the reaction SiBr3CH3* → SiBr2CH3* + Br* on Si-terminated Mo5Si3(110) by RPBE//rev-vdW-DF2 (remark: not checked against measurements; an adsorbed state has a lower form, perhaps behind a barrier) → energy of reaction with all species adsorbed separately -0.93 eV